Computed values

Task: estimate the PBE0-D3(BJ) on r²SCAN+rVV10 geometries result for the reaction Ge-Ge + NH3 → Ge-NH2 + H-Ge of one molecule with one Ge-Ge bond in a-GeSe (at a 2.64 Å bond chosen as representative, where the Ge under attack is bound to 2 Se and 1 Ge and the departing Ge to 2 Se and 2 Ge, the latter's back bonds at 109°, 111° and 131° to the bond) (remark: the same calculation in r2SCAN+rVV10 missed its lab check on reaction energies; a learned potential made the glass; other bonds change too; includes a lasting rearrangement of the glass).
Answer: ΔE_r with respect to the isolated gas molecule and the empty glass host (exothermic if < 0) 1.98 eV

Q: What does PBE0-D3(BJ) on r²SCAN+rVV10 geometries give for the reaction Al-O + HCl → Al-Cl + H-O of one molecule with one Al-O bond in a-HfAl2O5 (single typical site, bond length 1.8 Å, target Al coordination: 5 O, leaving O coordination: 2 Al and 1 Hf, angles to the bond at O: 101°, 103°) (remark: the same calculation in r2SCAN+rVV10 missed its lab check on reaction energies; a learned potential made the glass; other bonds change too; the search is unsure in glasses with a metal; the molecule falls apart with no barrier; the attacked bond doesn't fully break; includes a lasting rearrangement of the glass)?
A: The ΔE_r with respect to the isolated gas molecule and the empty glass host (exothermic if < 0) is 2.49 eV.

Task: estimate the RPBE//rev-vdW-DF2 result for the reaction TaCp(CO)4* → Ta(cyclo[CCHCHCHCH])(CO)4* + H* on N-terminated ε-TaN(10-11) (remark: this method puts whole depositions too far uphill; an adsorbate's ring lies on the surface, and has nearly left its metal).
Answer: reaction energy for separately adsorbed reactants and products -1.00 eV

Task: estimate the r²SCAN+rVV10 result for the ligand transfer F* + BCl3 → Cl* + BFCl2, which hands Cl to a top Ga atom (originally bonded to 5 F) on GaF3(01-12) at its fivefold site (2.01 nm² supercell) (remark: not checked against measurements; the ligand ends on another atom).
Answer: ΔE_r from the lowest-energy bound state found to the separated products 1.26 eV

Task: estimate the r²SCAN+rVV10//rev-vdW-DF2 result for RuH2(PF3)4(ads) → RuH(PF3)4(ads) + H(ads) on RuAl(110) with mixed Al/Ru termination (remark: this method puts whole depositions too far uphill; a pose with a barely broken bond is lower; the slab's lower magnetic state isn't used).
Answer: reaction energy for separately adsorbed reactants and products -2.56 eV

Task: estimate the RPBE//rev-vdW-DF2 result for the reaction Al(N(CH3)2)2* → Al(N(CH3)2)* + N(CH3)2* on Al/Co-terminated CoAl(110) precovered with 14.3 Al per nm² (supercell area of 0.91 nm²) (remark: this method puts whole depositions too far uphill).
Answer: reaction energy for separately adsorbed reactants and products 0.20 eV

Q: What does rev-vdW-DF2 on r²SCAN+rVV10 geometries give for the reaction Si-CH3 + H2S → Si-SH + CH4 of one molecule with one Si-CH3 bond in Si22C22O33H66 supercell representing low-k OSG (SiCOH) with one terminal methyl per Si (single typical site: bond length 1.85 Å, Si under attack with 3 O and 1 C neighbors, departing C with 3 H and 1 Si neighbors and angles to the bond of 110°, 111° and 112°) (remark: the same calculation in r2SCAN+rVV10 missed its lab check on reaction energies; the glass is a bond-switching model)?
A: The reaction energy (relative to the gas-phase molecule and pristine glass, by-product in the gas phase, negative if exothermic) is -0.69 eV.

Q: What does rev-vdW-DF2//r²SCAN+rVV10 give for the reaction O-H* + (O)2TiCl2* → (O)3TiCl* + HCl (later ligand exchange; following O-H* + TiCl4 → O-TiCl3* + HCl and then O-H* + O-TiCl3* → (O)2TiCl2* + HCl; the grafted Ti is bonded to two O and one OH of the surface) on hydroxylated alpha-Al2O3 (0001) surface with 15.3 bridging OH groups per square nanometre (1.37 nm² supercell) (remark: not checked against measurements)?
A: The reaction energy ΔE_r to the isolated products is 0.98 eV.